Computed values

[Hg(C₂HO₄)(H₂O)₅]⁺ in aqueous solution (octahedral, singlet, ligand bound by 1 carboxyl O, protonated at carboxyl O; ligand, in any protonation state: oxalate) was studied in B3LYP-D4/C-PCM with 12 explicit outer waters, where its average Hg–O(carboxyl) bond length equals 2.280 Å, its mean bond length ⟨Hg–O_w⟩ equals 2.469 Å, its H-bond count with outer waters (solute as donor) equals 11 and its number of hydrogen bonds accepted from outer-sphere water molecules equals 5.